Simulation summary

r2SCAN+U gives tetragonal CeO4V (space group I41/amd) (at 300 K) a cubic force at classical thermal amplitudes (% of harmonic) of 14, a percent of heat-carrying phonon scattering due to four-phonon processes of 7 and a wave-like tunneling share of κ_L in percent of 4. r2SCAN meta-GGA gives Y2SiO4S (space group Pbcm) an energy above the ground-state hull of 0.0 meV per atom, an E_coh of 6.75 eV atom⁻¹ and a ρ_calc of 4.48 g/cm3. In experiments on Y2SiO4S (phase not stated), the density is 4.513 g/cm³ (X-ray density). r2SCAN+U predicts that alpha-CoV2O6 (space group C2/m) has a Co-projected mean phonon frequency of 179 1/cm, a V-projected mean phonon frequency of 383 1/cm and an O-projected mean phonon frequency of 446 1/cm. r2SCAN meta-GGA gives cubic AsO6ScSr2 (space group Fm-3m) a conduction-band Fröhlich electron–phonon coupling constant of 2.13, a polaronic binding energy of a conduction electron of 159 meV, an effective mass of the electron polaron of 0.84 m0, a dimensionless Fröhlich hole–phonon coupling constant of 3.74, a binding energy E_pol of a hole polaron of 286 meV and a m* (hole polaron) of 4.6 m0. HSE06 with spin–orbit coupling predicts that CuSnSbSe3 (space group P21/m) has an intrinsic σ/τ along the most conductive axis at 300 K of 1.9e-05 ×10¹⁸ per Ω m s, an intrinsic σ/τ along the most conductive axis at 600 K of 0.034 ×10¹⁸ per Ω m s, an intrinsic σ/τ along the most conductive axis at 900 K of 0.54 ×10¹⁸ per Ω m s, a second-largest eigenvalue of the σ/τ tensor at zero doping and 300 K of 1.7e-05 ×10¹⁸ per Ω m s, a second-largest eigenvalue of the σ/τ tensor at zero doping and 600 K of 0.031 ×10¹⁸ per Ω m s and a second-largest eigenvalue of the σ/τ tensor at zero doping and 900 K of 0.44 ×10¹⁸ per Ω m s. r2SCAN with spin–orbit coupling gives Ag3SbS4 (space group Pmn21) (remark: The undoped crystal's own electrons and holes change the coefficient by 10 μV/K or more up to 10¹⁸ per cm³ at 600 K and up to 10¹⁹ at 900 K, and the second set's often at heavier doping and lower temperature too. Those values, of which some even have their sign reversed, hang on the gap, and on giving electrons and holes the same relaxation time. r2SCAN usually makes a gap too narrow. HSE06 gives these bands a gap of 1.20 eV) a n_i at 300 K of 3.3e+14 cm^-3, a n_i at 600 K of 1.7e+17 cm^-3 and a n_i at 900 K of 2.1e+18 cm^-3. r2SCAN with spin–orbit coupling gives orthorhombic Ag2GeSeTe2 (space group Cmc21) (remark: The undoped crystal's own electrons and holes change the coefficient by 10 μV/K or more up to 10¹⁸ per cm³ at 300 K, up to 10¹⁹ at 600 K and up to 10²⁰ at 900 K, and the second set's often at heavier doping and lower temperature too. Those values, of which some even have their sign reversed, hang on the gap, and on giving electrons and holes the same relaxation time. r2SCAN usually makes a gap too narrow. HSE06 gives these bands a gap of 0.53 eV) an intrinsic Seebeck coefficient along the a axis at 300 K of -164 uV/K, an intrinsic Seebeck coefficient along the a axis at 600 K of -100 uV/K, an intrinsic Seebeck coefficient along the a axis at 900 K of -61 uV/K, a thermopower S (undoped, b direction, 300 K) of -222 uV/K, a thermopower S (undoped, b direction, 600 K) of -114 uV/K and a thermopower S (undoped, b direction, 900 K) of -64 uV/K. r2SCAN meta-GGA predicts that orthorhombic BiF5K2 (space group Pnma) (remark: without LO-TO splitting) has an ω_max(Γ) of 441 1/cm.